DFT results

* Fe$_3$Al$_2$Ge (space group P6$_3$/mmc, no. 194), V$_\text{Al}$[0], Al-rich limit: DFT (r2SCAN) (remark: ends as another defect, in which one Fe atom has moved into the empty site) defect formation energy 1.6 eV
* ScNiC$_2$ (space group P4/nmm, no. 129), V$_\text{Sc}$[0], Sc-rich limit: DFT (r2SCAN) (remark: ends as Ni on Sc's site beside a vacancy of Ni) defect formation energy 4.9 eV
* Mg$_6$Ir$_2$Pd (space group P-3m1, no. 164), V$_\text{Mg}$[0], 2d position, fractional coordinates 1/3, 2/3, 0.43, magnesium-rich environment: DFT (r2SCAN) (remark: ends as Pd on Mg's site, 4.5 Å from a vacancy of Pd) defect formation energy 0.6 eV
* TiTaC$_2$ (space group P4/mmm, no. 123), V$_\text{Ta}$[0], Ta-rich limit: DFT (r2SCAN) (remark: ends as Ti on Ta's site beside a vacancy of Ti) defect formation energy 5.7 eV
* CaMg2Ni9 (space group R-3m), neutral Mg vacancy, Mg-rich: DFT (r2SCAN) (remark: ends as Ni on Mg's site, 4.4 Å from a vacancy of Ni) defect formation energy 2.3 eV
* Ba$_2$Hf$_7$O$_{16}$ (space group R-3, no. 148), V$_\text{Hf}$[0], 18f site at (0.0, 0.37, 0.88), Hf-rich conditions: DFT (r2SCAN) defect formation energy 14.8 eV
* CeRh$_3$ (space group Pm-3m, no. 221), V$_\text{Ce}$[0], Ce-rich limit: DFT (r2SCAN) (remark: ends as Rh on Ce's site, 4.9 Å from a vacancy of Rh) defect formation energy 4.6 eV
* SrSn$_2$O$_3$ (space group Pcca, no. 54), V$_\text{Sr}$[0], Sr-rich limit: r²SCAN+rVV10 (remark: ends as Sn on Sr's site beside a vacancy of Sn) defect formation energy 4.8 eV